First-principles data

* gaseous tetraethyltin (SnEt4), Sn atom (bonded to 4 C), isolated molecule: PBEsol ΔSCF on r2SCAN+rVV10 geometries core-level Sn 3d5/2 binding-energy shift (relative to Sn bonded to 4 C in gaseous SnMe4) -0.47 eV
* gaseous bis(acetylacetonato)tin (Sn(acac)2), Sn atom (bonded to 4 O), isolated molecule: PBEsol ΔSCF on r2SCAN+rVV10 geometries core-level Sn 3d5/2 binding-energy shift (relative to Sn bonded to 4 C in gaseous SnMe4) 0.59 eV
* amorphous Al$_2$O$_3$ surface at a coverage of 7.2 OH per nm², Sn atom (bonded to 4 Cl, and to O of the surface) of intact adsorbed SnCl4, coverage 0.90 per nm²: r2SCAN ΔSCF on r2SCAN+rVV10 geometries (remark: not checked against measurements; one small patch, and a learned potential made the glass; the surface is metastable, as it has a lower form) core-level Sn 3d5/2 binding-energy shift (relative to Sn bonded to 4 Cl in gaseous SnCl4) -2.37 eV, initial-state part of the Sn 3d5/2 shift (relative to Sn bonded to 4 Cl in gaseous SnCl4) -1.37 eV, final-state (screening) part of the Sn 3d5/2 shift (relative to Sn bonded to 4 Cl in gaseous SnCl4) -1.00 eV
* Ru(0001) with 1 ML of H in fcc sites, Sn atom (in C6H18N3Sn; bonded to 3 N, and to Ru of the surface) of reacted Sn(NMe2)4 (split into C6H18N3Sn (on Ru) and C2H7N (with H from the slab, with no bond to the surface)), coverage 0.99 per nm²: PBEsol ΔSCF on r2SCAN+rVV10 geometries (remark: not checked against measurements; other products may be lower) core-level Sn 3d5/2 binding-energy shift (relative to Sn bonded to 4 N in gaseous Sn(NMe2)4, after adding the adsorbate-free surface's work function) -1.14 eV
* low-cristobalite SiO$_2$ (101) facet carrying trimethylsilyloxy groups at 2.4/nm² and OH at 2.4/nm², Sn atom (in C4H12N2Sn, which has no bond to the surface; bonded to 2 N) of reacted Sn(NMe2)4 (split into C4H12N2Sn (with no bond to the surface), C2H6N (on Si) and C3H9N (with CH3 from the slab, with no bond to the surface)), coverage 0.61 per nm²: HSE06 ΔSCF on r2SCAN+rVV10 geometries (remark: not checked against measurements; one of several forms of this termination; other products may be lower) core-level Sn 3d5/2 binding-energy shift (relative to Sn bonded to 4 N in gaseous Sn(NMe2)4) -1.47 eV
* clean (110) surface of tungsten, Sn atom (in C4H12N2Sn; bonded to 2 N, and to 4 W of the surface) of reacted Sn(NMe2)4 (split into C4H12N2Sn (on W) and 2 × C2H6N (on W)), coverage 0.88 per nm²: r2SCAN ΔSCF on r2SCAN+rVV10 geometries (remark: not checked against measurements; other products may be lower) core-level Sn 3d5/2 binding-energy shift (relative to Sn bonded to 4 N in gaseous Sn(NMe2)4, after adding the adsorbate-free surface's work function) -1.35 eV, initial-state part of the Sn 3d5/2 shift (relative to Sn bonded to 4 N in gaseous Sn(NMe2)4, after adding the adsorbate-free surface's work function) 1.37 eV, final-state (screening) part of the Sn 3d5/2 shift (relative to Sn bonded to 4 N in gaseous Sn(NMe2)4, after adding the adsorbate-free surface's work function) -2.72 eV
* clean CoSi$_2$(111) surface with Si–Co–Si trilayer termination, Sn atom (in C6H18N3Sn; bonded to 3 N, and to Co and 2 Si of the surface) of reacted Sn(NMe2)4 (split into C6H18N3Sn (on Co and Si) and C2H6N (on Si)), coverage 0.91 per nm²: PBEsol ΔSCF on r2SCAN+rVV10 geometries (remark: not checked against measurements; other products may be lower) core-level Sn 3d5/2 binding-energy shift (relative to Sn bonded to 4 N in gaseous Sn(NMe2)4, after adding the adsorbate-free surface's work function) -0.22 eV
* Si(100)(2×1) with 0.5 ML OH and 0.5 ML H paired on each dimer, with OH confined to one side of the row, Sn atom (in C6H19N3Sn; bonded to 3 N, and to Si of the surface) of reacted Sn(NMe2)4 (split into C6H19N3Sn (with H from the slab, on Si) and C2H6N (on Si)), coverage 0.85 per nm²: PBEsol ΔSCF on r2SCAN+rVV10 geometries (remark: not checked against measurements; other products may be lower) core-level Sn 3d5/2 binding-energy shift (relative to Sn bonded to 4 N in gaseous Sn(NMe2)4) -0.48 eV
* NH$_2$- and NH-covered beta-phase Si$_3$N$_4$(0001) (6.0 and 6.0 per nm², respectively), Sn atom (bonded to 4 Cl, and to N of the surface) of intact adsorbed SnCl4, coverage 0.67 per nm²: r2SCAN ΔSCF on r2SCAN+rVV10 geometries (remark: not checked against measurements; less sure, as electrons probably drifted into a level that the hole pulls down) core-level Sn 3d5/2 binding-energy shift (relative to Sn bonded to 4 Cl in gaseous SnCl4) -3.17 eV, final-state (screening) part of the Sn 3d5/2 shift (relative to Sn bonded to 4 Cl in gaseous SnCl4) -1.17 eV
* bare Mo(110), Sn atom (bonded to 4 Mo of the surface) of reacted SnCl4 (split into Sn (on Mo) and 4 × Cl (on Mo)), coverage 0.89 per nm²: RPBE ΔSCF on r2SCAN+rVV10 geometries (remark: not checked against measurements; other products may be lower) core-level Sn 3d5/2 binding-energy shift (relative to Sn bonded to 4 Cl in gaseous SnCl4, after adding the adsorbate-free surface's work function) -6.06 eV
* Si$_{0.5}$Ge$_{0.5}$(100)-(2×1) slab whose dimer atoms each carry one H, Sn atom (in C6H18N3Sn; bonded to 3 N, and to Ge of the surface) of reacted Sn(NMe2)4 (split into C6H18N3Sn (on Ge) and C2H6N (on Si)), coverage 0.82 per nm²: PBEsol ΔSCF on r2SCAN+rVV10 geometries (remark: not checked against measurements; one random arrangement of the alloy; other products may be lower) core-level Sn 3d5/2 binding-energy shift (relative to Sn bonded to 4 N in gaseous Sn(NMe2)4) -1.15 eV
* bare Ir(111), Sn atom (bonded to 4 N, and to 2 Ir of the surface) of intact adsorbed Sn(NMe2)4, coverage 0.98 per nm²: PBEsol ΔSCF on r2SCAN+rVV10 geometries (remark: not checked against measurements; partly dissociated, with a bond stretched by over 18%; at best metastable, as a reacted form is lower) core-level Sn 3d5/2 binding-energy shift (relative to Sn bonded to 4 N in gaseous Sn(NMe2)4, after adding the adsorbate-free surface's work function) -0.70 eV